Relaxed structures from a DFT study of Mg on C's site in C (Fd-3m)

They can include metastable forms and reference structures, such as a clean host or a free molecule. Learned potentials proposed many of the starting structures, and made any amorphous part.

A periodic cell (C215Mg, charge -2), relaxed in HSE06:
216
Lattice="0 0 10.6793 0 -10.6793 0 10.6793 0 0" pbc="T T T"
C 0.447 -10.233 0.443
C 4.005 -10.234 0.444
C 7.563 -10.236 0.443
C 2.224 -8.453 0.446
C 5.783 -8.456 0.443
C 9.341 -8.473 0.427
C 0.443 -6.672 0.446
C 4.003 -6.676 0.443
C 7.559 -6.68 0.433
C 2.243 -4.891 0.427
C 5.767 -4.898 0.427
C 9.344 -4.895 0.444
C 0.45 -3.109 0.433
C 4.007 -3.113 0.443
C 7.567 -3.117 0.446
C 2.226 -1.334 0.443
C 5.786 -1.336 0.446
C 9.348 -1.317 0.427
C 3.114 -9.344 1.334
C 6.672 -9.349 1.332
C 10.235 -9.347 1.331
C 1.333 -7.562 1.337
C 4.89 -7.567 1.332
C 8.46 -7.597 1.302
C 3.117 -5.785 1.331
C 6.642 -5.779 1.302
C 10.231 -5.782 1.333
C 1.367 -4.011 1.302
C 4.892 -4.005 1.331
C 8.457 -4.008 1.333
C 3.12 -2.222 1.332
C 6.677 -2.227 1.337
C 10.229 -2.192 1.302
C 1.338 -0.44 1.332
C 4.896 -0.446 1.334
C 8.454 -0.443 1.331
C 2.227 -10.233 2.223
C 5.783 -10.236 2.223
C 9.344 -10.234 2.223
C 0.443 -8.454 2.227
C 4.003 -8.457 2.223
C 7.559 -8.466 2.219
C 2.224 -6.672 2.227
C 5.773 -6.68 2.219
C 9.315 -6.706 2.193
C 0.476 -4.865 2.193
C 4.005 -4.895 2.223
C 7.533 -4.924 2.193
C 2.236 -3.109 2.219
C 5.785 -3.117 2.227
C 9.374 -3.084 2.193
C 0.45 -1.324 2.219
C 4.007 -1.333 2.223
C 7.567 -1.336 2.227
C 8.286 -5.953 2.946
C 10.402 -3.837 2.946
C 4.887 -9.353 3.115
C 1.338 -9.347 3.114
C 8.453 -9.347 3.113
C 3.117 -7.568 3.114
C 6.642 -7.597 3.12
C 10.231 -7.566 3.117
C 1.337 -5.782 3.117
C 4.892 -5.786 3.113
C 3.117 -4.003 3.113
C 6.673 -4.008 3.117
C 1.367 -2.192 3.12
C 4.892 -2.221 3.114
C 8.457 -2.223 3.117
C 3.123 -0.437 3.115
C 6.671 -0.443 3.114
C 10.236 -0.443 3.113
C 0.446 -10.234 4.004
C 4.005 -10.234 4.004
C 7.563 -10.234 4.004
C 2.243 -8.473 4.008
C 5.767 -8.473 4.001
C 9.344 -8.455 4.004
C 0.476 -6.706 4.034
C 4.005 -6.676 4.004
C 7.533 -6.706 3.975
C 2.226 -4.895 4.004
C 5.784 -4.895 4.005
Mg 9.345 -4.895 4.004
C 0.476 -3.084 3.975
C 4.005 -3.114 4.004
C 7.533 -3.084 4.034
C 2.243 -1.317 4.001
C 5.767 -1.317 4.008
C 9.344 -1.334 4.005
C 3.123 -9.353 4.894
C 6.671 -9.347 4.895
C 10.236 -9.347 4.896
C 1.367 -7.597 4.889
C 4.892 -7.568 4.895
C 8.457 -7.566 4.891
C 3.117 -5.786 4.896
C 6.673 -5.782 4.892
C 1.337 -4.008 4.891
C 4.892 -4.003 4.896
C 3.117 -2.221 4.895
C 6.642 -2.192 4.889
C 10.231 -2.223 4.892
C 1.338 -0.443 4.895
C 4.887 -0.437 4.894
C 8.453 -0.443 4.896
C 10.402 -5.953 5.063
C 8.287 -3.837 5.062
C 2.227 -10.236 5.786
C 5.783 -10.233 5.786
C 9.344 -10.234 5.786
C 0.45 -8.466 5.79
C 4.007 -8.457 5.786
C 7.567 -8.454 5.782
C 2.236 -6.68 5.79
C 5.785 -6.672 5.782
C 9.374 -6.706 5.816
C 0.476 -4.924 5.816
C 4.005 -4.895 5.786
C 7.533 -4.865 5.815
C 2.224 -3.117 5.782
C 5.773 -3.109 5.79
C 9.315 -3.084 5.815
C 0.443 -1.336 5.782
C 4.003 -1.333 5.786
C 7.559 -1.323 5.79
C 1.338 -9.349 6.677
C 4.896 -9.344 6.675
C 8.454 -9.347 6.678
C 3.12 -7.567 6.677
C 6.677 -7.562 6.672
C 10.229 -7.597 6.707
C 1.367 -5.779 6.707
C 4.892 -5.785 6.678
C 8.457 -5.782 6.676
C 3.117 -4.005 6.678
C 6.642 -4.011 6.707
C 10.231 -4.008 6.676
C 1.333 -2.227 6.672
C 4.89 -2.222 6.677
C 8.46 -2.192 6.707
C 3.114 -0.446 6.675
C 6.672 -0.44 6.677
C 10.234 -0.443 6.678
C 0.447 -10.236 7.566
C 4.005 -10.234 7.565
C 7.563 -10.233 7.566
C 2.226 -8.456 7.566
C 5.786 -8.453 7.563
C 9.348 -8.473 7.582
C 0.45 -6.68 7.576
C 4.007 -6.676 7.566
C 7.567 -6.672 7.563
C 2.243 -4.898 7.582
C 5.767 -4.891 7.582
C 9.344 -4.895 7.565
C 0.443 -3.117 7.563
C 4.003 -3.113 7.566
C 7.559 -3.109 7.576
C 2.224 -1.336 7.563
C 5.783 -1.334 7.566
C 9.341 -1.317 7.582
C 10.234 -9.353 8.462
C 3.115 -9.345 8.455
C 6.674 -9.344 8.453
C 1.338 -7.567 8.459
C 4.896 -7.565 8.453
C 8.454 -7.568 8.457
C 3.123 -5.784 8.462
C 6.671 -5.785 8.457
C 10.236 -5.786 8.457
C 1.338 -4.005 8.457
C 4.887 -4.005 8.462
C 8.453 -4.003 8.457
C 3.114 -2.224 8.453
C 6.672 -2.222 8.459
C 10.234 -2.221 8.457
C 1.336 -0.446 8.453
C 4.894 -0.444 8.455
C 8.455 -0.437 8.462
C 2.225 -10.234 9.344
C 5.784 -10.234 9.344
C 9.344 -10.234 9.344
C 0.447 -8.457 9.346
C 4.005 -8.455 9.344
C 7.563 -8.457 9.342
C 2.227 -6.676 9.346
C 5.783 -6.676 9.342
C 9.344 -6.676 9.344
C 0.446 -4.895 9.344
C 4.005 -4.895 9.344
C 7.563 -4.895 9.344
C 2.227 -3.113 9.342
C 5.783 -3.113 9.346
C 9.344 -3.114 9.344
C 0.447 -1.333 9.342
C 4.005 -1.334 9.344
C 7.563 -1.333 9.346
C 8.455 -9.353 10.226
C 1.336 -9.344 10.235
C 4.894 -9.345 10.234
C 3.114 -7.565 10.235
C 6.672 -7.567 10.229
C 10.235 -7.568 10.232
C 1.338 -5.785 10.232
C 4.887 -5.784 10.226
C 8.453 -5.786 10.232
C 3.123 -4.005 10.226
C 6.671 -4.005 10.232
C 10.236 -4.003 10.232
C 1.338 -2.222 10.229
C 4.896 -2.224 10.235
C 8.454 -2.221 10.232
C 3.115 -0.444 10.234
C 6.674 -0.446 10.235
C 10.234 -0.437 10.226

A periodic cell (C215Mg, net moment 2 μB), relaxed in HSE06:
216
Lattice="0 0 10.6793 0 -10.6793 0 10.6793 0 0" pbc="T T T"
C 0.448 -10.236 0.446
C 4.002 -10.236 0.444
C 7.565 -10.236 0.445
C 2.225 -8.453 0.445
C 5.782 -8.454 0.445
C 9.347 -8.454 0.444
C 0.448 -6.671 0.442
C 4.002 -6.671 0.447
C 7.565 -6.672 0.445
C 2.225 -4.893 0.445
C 5.783 -4.891 0.447
C 9.347 -4.891 0.442
C 0.446 -3.115 0.444
C 4.004 -3.115 0.445
C 7.565 -3.114 0.445
C 2.225 -1.336 0.445
C 5.782 -1.338 0.444
C 9.347 -1.338 0.446
C 3.109 -9.345 1.328
C 6.674 -9.345 1.331
C 10.24 -9.344 1.33
C 1.344 -7.564 1.326
C 4.892 -7.563 1.333
C 8.458 -7.561 1.33
C 3.116 -5.783 1.336
C 6.675 -5.78 1.332
C 10.238 -5.78 1.328
C 1.336 -4.004 1.334
C 4.894 -4.005 1.336
C 8.455 -3.997 1.327
C 3.114 -2.226 1.334
C 6.674 -2.231 1.329
C 10.236 -2.225 1.335
C 1.335 -0.446 1.335
C 4.89 -0.449 1.329
C 8.456 -0.448 1.331
C 2.224 -10.236 2.222
C 5.779 -10.24 2.211
C 9.346 -10.234 2.221
C 0.465 -8.451 2.204
C 3.991 -8.453 2.21
C 7.566 -8.453 2.219
C 2.228 -6.671 2.222
C 5.786 -6.674 2.224
C 9.353 -6.668 2.211
C 0.447 -4.892 2.222
C 4.006 -4.894 2.226
C 7.568 -4.88 2.209
C 2.225 -3.115 2.224
C 5.783 -3.117 2.223
C 9.347 -3.113 2.222
C 0.446 -1.335 2.224
C 4.003 -1.337 2.223
C 7.565 -1.349 2.21
C 1.339 -9.344 3.109
C 4.863 -9.347 3.083
C 8.46 -9.338 3.103
C 3.113 -7.563 3.112
C 6.682 -7.563 3.107
C 10.273 -7.565 3.076
C 1.342 -5.78 3.111
C 4.897 -5.785 3.117
C 8.455 -5.756 3.084
C 3.116 -4.005 3.114
C 6.675 -4.004 3.112
C 10.238 -4 3.111
C 1.335 -2.225 3.113
C 4.891 -2.231 3.111
C 8.455 -2.228 3.112
C 6.671 -0.476 3.081
C 3.109 -0.449 3.11
C 10.235 -0.443 3.114
C 7.557 -10.261 3.972
C 0.449 -10.234 4.003
C 3.991 -10.24 3.999
C 2.226 -8.454 4.002
C 5.756 -8.46 3.976
C 9.389 -8.427 3.96
C 0.459 -6.668 3.996
C 4.004 -6.674 4.005
C 7.59 -6.649 3.974
C 2.227 -4.891 4.002
C 5.787 -4.897 4.007
C 9.351 -4.885 3.998
C 0.448 -3.113 4.002
C 4.003 -3.117 4.003
C 7.565 -3.116 4.003
C 2.224 -1.338 4.002
C 5.779 -1.348 3.999
C 9.346 -1.336 4.003
C 6.475 -9.542 4.694
C 8.624 -7.421 4.725
C 3.111 -9.345 4.893
C 10.246 -9.338 4.889
C 1.34 -7.561 4.891
C 4.887 -7.563 4.901
C 3.113 -5.78 4.895
C 6.679 -5.785 4.899
C 10.265 -5.756 4.894
C 1.342 -3.997 4.894
C 4.892 -4.004 4.895
C 8.456 -4.004 4.893
C 3.109 -2.231 4.894
C 6.673 -2.23 4.893
C 10.237 -2.228 4.894
C 4.862 -0.476 4.891
C 8.453 -0.453 4.896
C 1.338 -0.448 4.893
C 5.753 -10.261 5.777
C 9.377 -10.261 5.792
C 2.225 -10.236 5.784
C 0.451 -8.453 5.783
C 3.999 -8.453 5.786
Mg 7.565 -8.488 5.784
C 2.225 -6.672 5.784
C 5.754 -6.648 5.81
C 9.375 -6.649 5.759
C 0.46 -4.88 5.781
C 3.989 -4.879 5.788
C 7.565 -4.895 5.784
C 2.225 -3.114 5.784
C 5.783 -3.116 5.785
C 9.346 -3.116 5.784
C 0.46 -1.349 5.784
C 3.99 -1.349 5.785
C 7.565 -1.34 5.784
C 1.339 -9.345 6.675
C 4.883 -9.338 6.68
C 3.11 -7.561 6.677
C 10.242 -7.563 6.667
C 1.337 -5.78 6.674
C 4.864 -5.756 6.675
C 8.45 -5.785 6.67
C 3.108 -3.997 6.675
C 6.673 -4.004 6.676
C 10.237 -4.004 6.674
C 1.341 -2.231 6.675
C 4.892 -2.228 6.675
C 8.456 -2.23 6.676
C 6.677 -0.453 6.672
C 10.268 -0.476 6.678
C 3.112 -0.448 6.676
C 6.505 -7.421 6.843
C 8.654 -9.542 6.874
C 7.572 -10.261 7.596
C 0.459 -10.24 7.57
C 4.001 -10.234 7.566
C 2.224 -8.454 7.567
C 9.373 -8.46 7.593
C 5.741 -8.427 7.608
C 0.446 -6.674 7.563
C 3.991 -6.668 7.573
C 7.539 -6.648 7.595
C 2.222 -4.891 7.566
C 5.778 -4.885 7.571
C 9.342 -4.897 7.562
C 0.447 -3.117 7.566
C 4.002 -3.113 7.567
C 7.564 -3.116 7.566
C 2.226 -1.338 7.567
C 5.783 -1.336 7.566
C 9.35 -1.348 7.57
C 3.11 -9.344 8.46
C 6.669 -9.338 8.466
C 10.266 -9.347 8.486
C 1.337 -7.563 8.457
C 4.856 -7.565 8.493
C 8.448 -7.563 8.462
C 3.108 -5.78 8.458
C 6.674 -5.756 8.485
C 10.232 -5.785 8.452
C 1.334 -4.005 8.455
C 4.891 -4 8.458
C 8.454 -4.004 8.457
C 3.115 -2.225 8.456
C 6.674 -2.228 8.457
C 10.238 -2.231 8.458
C 8.458 -0.476 8.487
C 1.341 -0.449 8.459
C 4.894 -0.443 8.455
C 2.226 -10.236 9.347
C 5.783 -10.234 9.348
C 2.222 -6.671 9.347
C 9.344 -6.674 9.345
C 0.444 -4.895 9.343
C 4.002 -4.892 9.347
C 2.225 -3.115 9.345
C 5.782 -3.113 9.347
C 9.346 -3.117 9.346
C 0.447 -1.337 9.346
C 4.004 -1.335 9.345
C 9.35 -10.24 9.358
C 0.459 -8.453 9.358
C 3.984 -8.451 9.365
C 7.563 -8.453 9.35
C 5.776 -6.668 9.358
C 7.561 -4.88 9.359
C 7.564 -1.349 9.359
C 1.341 -9.345 10.24
C 4.889 -9.344 10.239
C 8.456 -9.345 10.238
C 3.106 -7.564 10.243
C 6.672 -7.561 10.239
C 10.237 -7.563 10.236
C 1.334 -5.783 10.233
C 4.891 -5.78 10.241
C 8.454 -5.78 10.236
C 3.114 -4.004 10.235
C 6.674 -3.997 10.241
C 10.235 -4.005 10.233
C 1.336 -2.226 10.235
C 4.893 -2.225 10.234
C 8.455 -2.231 10.24
C 3.115 -0.446 10.234
C 6.673 -0.448 10.237
C 10.239 -0.449 10.24

A periodic cell (C215Mg, net moment 2 μB), relaxed in HSE06:
216
Lattice="0 0 10.6793 0 -10.6793 0 10.6793 0 0" pbc="T T T"
C 4.205 -6.875 0.246
C 2.025 -4.695 0.246
C 0.44 -10.239 0.445
C 4.006 -10.239 0.443
C 7.571 -10.241 0.444
C 5.817 -8.486 0.441
C 9.34 -8.46 0.445
C 7.569 -6.676 0.444
C 9.341 -4.894 0.443
C 0.414 -3.083 0.441
C 7.569 -3.11 0.445
C 2.224 -1.331 0.443
C 5.79 -1.331 0.445
C 9.339 -1.329 0.444
C 2.22 -8.467 0.451
C 0.433 -6.68 0.451
C 5.797 -4.89 0.451
C 4.011 -3.103 0.451
C 3.114 -9.351 1.335
C 6.689 -9.359 1.335
C 10.214 -9.365 1.338
C 4.923 -7.593 1.328
C 8.454 -7.567 1.335
Mg 3.115 -5.785 1.301
C 6.681 -5.783 1.335
C 10.229 -5.786 1.335
C 1.307 -3.977 1.328
C 8.456 -4.003 1.335
C 3.117 -2.219 1.335
C 6.695 -2.205 1.338
C 10.221 -2.211 1.335
C 1.333 -0.446 1.335
C 4.897 -0.445 1.335
C 8.455 -0.445 1.336
C 1.291 -7.609 1.361
C 4.939 -3.961 1.361
C 2.222 -10.239 2.227
C 5.788 -10.237 2.226
C 9.336 -10.244 2.225
C 0.406 -8.494 2.223
C 3.998 -8.463 2.226
C 7.567 -8.457 2.226
C 5.793 -6.668 2.226
C 9.34 -6.678 2.227
C 0.438 -4.902 2.226
C 7.57 -4.892 2.227
C 2.232 -3.107 2.226
C 5.824 -3.076 2.223
C 9.343 -3.112 2.226
C 0.443 -1.333 2.226
C 4.008 -1.331 2.227
C 7.574 -1.326 2.225
C 2.056 -6.844 2.367
C 4.174 -4.726 2.367
C 1.327 -9.359 3.12
C 4.894 -9.346 3.115
C 8.452 -9.348 3.117
C 3.09 -7.595 3.14
C 6.676 -7.564 3.115
C 10.221 -7.573 3.12
C 1.305 -5.811 3.14
C 4.926 -5.759 3.14
C 8.455 -5.785 3.117
C 3.141 -3.975 3.14
C 6.689 -3.997 3.12
C 10.234 -4.006 3.115
C 1.336 -2.224 3.115
C 4.903 -2.211 3.12
C 8.458 -2.222 3.117
C 3.115 -0.445 3.117
C 6.678 -0.443 3.117
C 10.232 -0.448 3.117
C 0.441 -10.241 4.008
C 4.005 -10.237 4.008
C 7.564 -10.234 4.006
C 2.225 -8.486 4.032
C 5.783 -8.453 4.003
C 9.338 -8.459 4.008
C 0.415 -6.675 4.032
C 4.001 -6.67 4.003
C 7.567 -6.674 4.008
C 2.23 -4.9 4.003
C 5.816 -4.895 4.032
C 9.343 -4.895 4.008
C 0.447 -3.117 4.003
C 4.005 -3.084 4.032
C 7.571 -3.111 4.008
C 2.226 -1.333 4.008
C 5.789 -1.329 4.008
C 9.346 -1.336 4.006
C 3.112 -9.36 4.909
C 6.674 -9.344 4.894
C 10.232 -9.347 4.896
C 1.329 -7.571 4.904
C 4.893 -7.562 4.892
C 8.452 -7.567 4.897
C 3.115 -5.785 4.894
C 6.69 -5.781 4.909
C 10.219 -5.788 4.909
C 1.338 -4.007 4.892
C 4.901 -3.999 4.904
C 8.457 -4.003 4.897
C 3.119 -2.21 4.909
C 6.677 -2.223 4.896
C 10.236 -2.226 4.894
C 1.333 -0.448 4.897
C 4.897 -0.443 4.897
C 8.455 -0.445 4.895
C 2.225 -10.242 5.791
C 5.786 -10.234 5.784
C 9.344 -10.236 5.785
C 0.442 -8.458 5.789
C 4.005 -8.457 5.785
C 7.564 -8.456 5.784
C 2.224 -6.677 5.785
C 5.787 -6.674 5.785
C 9.338 -6.675 5.791
C 0.443 -4.896 5.785
C 4.007 -4.893 5.785
C 7.572 -4.895 5.791
C 2.226 -3.113 5.785
C 5.789 -3.112 5.789
C 9.346 -3.114 5.784
C 0.445 -1.336 5.784
C 4.006 -1.328 5.791
C 7.566 -1.334 5.785
C 1.333 -9.347 6.675
C 4.896 -9.346 6.671
C 8.454 -9.346 6.674
C 3.115 -7.566 6.672
C 6.676 -7.566 6.671
C 10.232 -7.567 6.675
C 1.334 -5.786 6.672
C 4.897 -5.784 6.672
C 8.455 -5.785 6.675
C 3.116 -4.004 6.672
C 6.678 -4.002 6.676
C 10.233 -4.004 6.671
C 1.334 -2.224 6.671
C 4.898 -2.222 6.676
C 8.455 -2.224 6.674
C 3.115 -0.445 6.675
C 6.676 -0.445 6.674
C 10.234 -0.446 6.674
C 0.444 -10.235 7.564
C 4.006 -10.24 7.557
C 7.566 -10.236 7.563
C 2.225 -8.458 7.561
C 5.789 -8.459 7.557
C 9.345 -8.456 7.564
C 0.442 -6.676 7.561
C 4.007 -6.677 7.559
C 7.571 -6.676 7.557
C 2.224 -4.893 7.559
C 5.788 -4.894 7.561
C 9.339 -4.894 7.557
C 0.442 -3.111 7.557
C 4.006 -3.112 7.561
C 7.565 -3.114 7.564
C 2.225 -1.329 7.557
C 5.787 -1.335 7.564
C 9.344 -1.334 7.563
C 3.115 -9.359 8.439
C 4.901 -7.571 8.441
C 3.115 -5.785 8.448
C 6.69 -5.784 8.439
C 10.22 -5.785 8.439
C 1.329 -3.999 8.441
C 3.116 -2.21 8.439
C 6.677 -9.347 8.451
C 10.234 -9.345 8.454
C 1.334 -7.566 8.453
C 8.456 -7.567 8.451
C 4.896 -4.004 8.453
C 8.454 -4.003 8.451
C 6.675 -2.225 8.454
C 10.233 -2.223 8.451
C 1.333 -0.444 8.451
C 4.897 -0.446 8.451
C 8.455 -0.445 8.453
C 2.224 -10.238 9.341
C 5.789 -10.24 9.339
C 9.345 -10.235 9.343
C 0.445 -8.455 9.345
C 4.009 -8.488 9.312
C 7.571 -8.459 9.339
C 2.227 -6.673 9.336
C 5.818 -6.679 9.312
C 9.341 -6.676 9.341
C 0.412 -4.891 9.312
C 4.003 -4.897 9.336
C 7.568 -4.894 9.341
C 2.221 -3.082 9.312
C 5.786 -3.114 9.345
C 9.339 -3.111 9.339
C 0.441 -1.329 9.339
C 4.007 -1.332 9.341
C 7.565 -1.335 9.343
C 4.901 -9.358 10.228
C 1.333 -9.348 10.234
C 8.456 -9.348 10.232
C 3.123 -7.597 10.207
C 6.688 -7.571 10.228
C 10.231 -7.567 10.234
C 1.303 -5.778 10.207
C 4.927 -5.792 10.207
C 8.455 -5.785 10.232
C 3.108 -3.973 10.207
C 6.679 -4.003 10.234
C 10.221 -3.999 10.228
C 1.329 -2.212 10.228
C 4.897 -2.221 10.234
C 8.454 -2.222 10.232
C 3.115 -0.445 10.232
C 6.678 -0.446 10.232
C 10.232 -0.444 10.232

A periodic cell (C215Mg, charge -1, net moment 1 μB), relaxed in HSE06:
216
Lattice="0 0 10.6793 0 -10.6793 0 10.6793 0 0" pbc="T T T"
C 0.448 -10.237 0.446
C 4.003 -10.236 0.444
C 7.566 -10.236 0.444
C 2.226 -8.454 0.445
C 5.784 -8.454 0.444
C 9.346 -8.455 0.443
C 0.447 -6.673 0.441
C 4.002 -6.672 0.446
C 7.565 -6.673 0.443
C 2.225 -4.894 0.444
C 5.783 -4.892 0.446
C 9.347 -4.893 0.441
C 0.446 -3.116 0.444
C 4.004 -3.115 0.445
C 7.566 -3.114 0.445
C 2.225 -1.336 0.445
C 5.784 -1.337 0.444
C 9.348 -1.338 0.446
C 3.11 -9.345 1.329
C 6.675 -9.345 1.33
C 10.24 -9.344 1.33
C 1.344 -7.565 1.325
C 4.893 -7.563 1.332
C 8.458 -7.562 1.329
C 3.116 -5.783 1.335
C 6.675 -5.78 1.33
C 10.238 -5.782 1.327
C 1.336 -4.004 1.333
C 4.894 -4.005 1.335
C 8.455 -3.997 1.325
C 3.115 -2.226 1.334
C 6.675 -2.23 1.329
C 10.236 -2.225 1.335
C 1.336 -0.446 1.335
C 4.892 -0.448 1.33
C 8.457 -0.448 1.332
C 2.225 -10.236 2.223
C 5.781 -10.239 2.212
C 9.346 -10.234 2.222
C 0.465 -8.451 2.205
C 3.992 -8.453 2.211
C 7.567 -8.453 2.219
C 2.227 -6.672 2.221
C 5.786 -6.673 2.222
C 9.352 -6.668 2.21
C 0.447 -4.893 2.222
C 4.006 -4.894 2.225
C 7.569 -4.876 2.205
C 2.225 -3.115 2.224
C 5.784 -3.116 2.223
C 9.348 -3.113 2.221
C 0.446 -1.335 2.225
C 4.004 -1.336 2.223
C 7.566 -1.349 2.211
C 1.338 -9.345 3.11
C 4.866 -9.345 3.085
C 8.46 -9.337 3.106
C 3.113 -7.563 3.112
C 6.683 -7.559 3.106
C 10.27 -7.568 3.078
C 1.34 -5.781 3.111
C 4.897 -5.784 3.116
C 8.451 -5.75 3.078
C 3.116 -4.005 3.113
C 6.675 -4.002 3.11
C 10.238 -4 3.111
C 1.336 -2.224 3.113
C 4.892 -2.23 3.111
C 8.457 -2.228 3.112
C 6.675 -0.475 3.085
C 3.111 -0.448 3.111
C 10.235 -0.444 3.116
C 7.561 -10.26 3.979
C 0.446 -10.233 4.005
C 3.993 -10.239 4
C 2.225 -8.454 4.003
C 5.759 -8.458 3.979
C 9.382 -8.425 3.966
C 0.457 -6.67 3.997
C 4.003 -6.673 4.005
C 7.594 -6.638 3.966
C 2.227 -4.892 4.002
C 5.786 -4.894 4.005
C 9.35 -4.884 3.997
C 0.448 -3.114 4.002
C 4.003 -3.116 4.003
C 7.566 -3.116 4.003
C 2.225 -1.337 4.003
C 5.781 -1.347 4
C 9.346 -1.337 4.005
C 6.477 -9.543 4.696
C 8.613 -7.407 4.714
C 3.111 -9.345 4.894
C 10.239 -9.343 4.896
C 1.337 -7.563 4.892
C 4.887 -7.559 4.902
C 3.111 -5.78 4.895
C 6.677 -5.781 4.896
C 10.263 -5.757 4.896
C 1.343 -3.998 4.894
C 4.891 -4.002 4.894
C 8.457 -4.003 4.892
C 3.11 -2.23 4.894
C 6.675 -2.229 4.894
C 10.24 -2.229 4.895
C 4.866 -0.475 4.894
C 8.46 -0.454 4.902
C 1.338 -0.449 4.894
C 5.759 -10.26 5.781
C 9.382 -10.273 5.813
C 2.225 -10.236 5.785
C 0.446 -8.456 5.783
C 4 -8.453 5.786
Mg 7.56 -8.46 5.779
C 2.223 -6.673 5.784
C 5.746 -6.638 5.813
C 9.37 -6.65 5.754
C 0.46 -4.88 5.78
C 3.986 -4.876 5.788
C 7.564 -4.894 5.783
C 2.226 -3.114 5.785
C 5.784 -3.116 5.785
C 9.346 -3.117 5.784
C 0.465 -1.355 5.788
C 3.992 -1.349 5.785
C 7.567 -1.34 5.786
C 1.337 -9.347 6.676
C 4.887 -9.337 6.679
C 3.11 -7.562 6.677
C 10.233 -7.571 6.668
C 1.335 -5.783 6.674
C 8.449 -5.786 6.668
C 4.859 -5.75 6.67
C 3.106 -3.997 6.674
C 6.673 -4.003 6.676
C 10.237 -4.005 6.674
C 1.344 -2.234 6.674
C 4.893 -2.228 6.676
C 8.458 -2.23 6.677
C 6.683 -0.454 6.679
C 10.27 -0.482 6.67
C 3.113 -0.448 6.676
C 8.613 -9.525 6.832
C 6.495 -7.407 6.832
C 7.594 -10.273 7.601
C 0.457 -10.242 7.569
C 4.003 -10.234 7.565
C 2.223 -8.455 7.566
C 9.37 -8.484 7.589
C 5.746 -8.425 7.601
C 0.442 -6.678 7.56
C 3.991 -6.668 7.571
C 7.535 -6.65 7.589
C 2.222 -4.893 7.566
C 5.778 -4.884 7.569
C 9.341 -4.898 7.56
C 0.447 -3.119 7.566
C 4.002 -3.113 7.567
C 7.565 -3.117 7.566
C 2.227 -1.338 7.567
C 5.786 -1.337 7.565
C 9.352 -1.35 7.571
C 3.111 -9.344 8.459
C 6.677 -9.343 8.458
C 10.263 -9.343 8.482
C 1.335 -7.565 8.456
C 4.859 -7.568 8.489
C 8.449 -7.571 8.452
C 3.108 -5.782 8.457
C 6.677 -5.757 8.482
C 10.231 -5.788 8.45
C 1.334 -4.007 8.454
C 4.892 -4 8.457
C 8.454 -4.005 8.456
C 3.116 -2.225 8.456
C 6.675 -2.229 8.459
C 10.238 -2.232 8.457
C 8.451 -0.482 8.489
C 1.34 -0.449 8.457
C 4.897 -0.444 8.454
C 2.227 -10.237 9.347
C 5.786 -10.233 9.345
C 7.564 -8.456 9.345
C 2.222 -6.673 9.346
C 9.341 -6.678 9.341
C 0.443 -4.897 9.342
C 4.003 -4.893 9.345
C 2.225 -3.116 9.345
C 5.783 -3.114 9.347
C 9.347 -3.119 9.346
C 0.447 -1.338 9.345
C 4.006 -1.335 9.344
C 9.35 -10.242 9.355
C 0.46 -8.459 9.359
C 3.986 -8.451 9.363
C 5.778 -6.67 9.355
C 7.561 -4.88 9.359
C 7.569 -1.355 9.363
C 1.343 -9.345 10.241
C 4.891 -9.345 10.237
C 8.457 -9.347 10.235
C 3.106 -7.565 10.242
C 6.673 -7.563 10.235
C 10.237 -7.565 10.234
C 1.334 -5.784 10.232
C 4.892 -5.781 10.238
C 8.454 -5.783 10.234
C 3.114 -4.004 10.234
C 6.675 -3.998 10.241
C 10.235 -4.007 10.232
C 1.336 -2.226 10.234
C 4.894 -2.224 10.234
C 8.455 -2.234 10.242
C 3.116 -0.446 10.234
C 6.675 -0.449 10.237
C 10.238 -0.449 10.238
